When NbTa$_3$O$_{10}$ (Pm) ((010) biaxial strain, ε = -1.2%) is calculated with SevenNet-l3i5 (machine-learned potential), the average volume per atom is 13.9 A^3/atom.
When Zn$_7$MgO$_8$ (Amm2) is calculated with MACE-MPA-0 (machine-learned potential), the average volume per atom is 12.4 A^3/atom.
When SnSi$_2$CGe$_2$ (P3m1) ((0001) biaxial strain, ε = -1%) is calculated with r²SCAN, the a is 3.762 Å, the c is 9.369 Å, the mass density is 4.802 g/cm³, the nearest-neighbor distance averaged over all atoms is 2.181 Å, the shortest Ge–neighbor distance in the first coordination shell is 2.336 Å and the maximum distance from Ge to its first-shell neighbors is 2.642 Å.
When AlNb$_2$C MAX phase ((11$\bar{2}$0) biaxial strain, ε = -2%) is calculated with PET-OMat-S (machine-learned potential), the average volume per atom is 14.4 A^3/atom.
We ran PBE+D3(BJ) on PdPb$_2$ (I4/mmm) and found that its second-order elastic constant C$_{13}$ is 51.39 GPa, its second-order elastic constant C$_{33}$ is 71.95 GPa, its second-order elastic constant C$_{44}$ is 8.97 GPa, its Poisson's ratio (Hill) is 0.398, its longitudinal sound velocity v$_l$ (polycrystalline) is 2.558 km s⁻¹ and its isotropic aggregate V$_S$ is 1.055 km s⁻¹.
We ran GGA-PBEsol on a 2D sheet of Sb$_2$Te$_3$ and found that its average in-plane Young's modulus of the sheet is 58.82 N/m.
When Ga$_3$PNSb (Imm2) is calculated with LDA (remark: doubtful: it includes the strain energy of another functional's geometry), the ΔH$_f$ is -0.08 eV atom⁻¹.
When VSnS4 (Cmmm) (at 1.5 GPa) is calculated with GGA-PBEsol, the total magnetic moment per atom is 0.17 μB per atom.